isolated Pd adatom on a 1T-ZrS2 monolayer
functional: r2SCAN+rVV10
shortest distance to an S atom at the most stable adsorption site: 2.35 angstrom
vertical distance above the outermost atom of the clean surface, at the minimum-energy site: 0.66 angstrom
Bader charge q in the most favorable site: 0.04 e
magnitude of the adatom's Hirshfeld magnetic moment (spin only) at the lowest-energy site: 0.00 μ_B

Ni monomer on monolayer WS2
functional: r2SCAN+rVV10
adatom–S bond length (shortest) at the lowest-barrier diffusion transition state: 2.02 angstrom
height above the topmost atom of the clean surface at the saddle point of the lowest-barrier hop: 1.07 angstrom
Bader charge at the saddle point of the lowest-barrier hop: 0.38 e
abs(m_s) of the adatom from Hirshfeld partitioning, saddle point of the lowest-barrier hop: 0.00 μ_B